Simulation summary

When scacchite (MnCl2) is calculated with DFT (PBEsol), the cell volume per atom is 23.6 Å3/atom.